DFT results

At the DFT (r2SCAN) level, the (010) surface of Mg-Ir-Zn compound Mg₂Ir₃Zn₃ (Amm2) (17.8 Å film) shows a vacuum work function of 4.57 eV.
At the DFT (r2SCAN) level, the (112̄0) surface of yttrium scandium gold germanide (YScAu₂Ge₂) (P3m1) (4.4 Å film) shows a vacuum work function of 4.20 eV.
At the SG4 level, the (10-10) surface of Hf6Sn2Ge (P-62m) (6.5 Å film) shows a vacuum work function of 4.00 eV.
At the DFT (r2SCAN) level, a (010) film of CaIr2B2 (about 9 Å thick, with Sr for the outermost Ca) shows a vacuum work function of 3.89 eV.